DFT results

1. monoclinic TiSi₄C₅ [No. 8]: PBEsol lowest Γ-point phonon frequency excluding acoustic modes (imaginary reported as negative) 133.6 cm-1